Within ωB97X-D3(BJ), the gas-phase protolysis Ta(OH)Br4 + H2O → Ta(OH)2Br3 + HBr is found to have a Ta-O distance (new bond in the first product) of 1.88 Å, a Ta-O Mayer bond order (new bond in the first product) of 1.25, a Hirshfeld charge on the Ta in the first product of 0.64 e, a H-Br distance (new bond in the second product) of 1.42 Å and a H-Br Mayer bond order (new bond in the second product) of 0.99. the INT2 structure on the aqueous-phase pathway for Ta–O scission of TaO(OH)₂-OTaO(OH)₂ (a molecular model of Ta₂O₅) by the HF₂⁻ anion (1 further explicit water, etchant at 1 mol/L, a path on which the metal first binds the new group; at this point: with the bond whole and a new group other than water on the metal) was studied in B3LYP-D4/C-PCM, where its Ta-O distance (bond to the leaving group) equals 1.890 Å.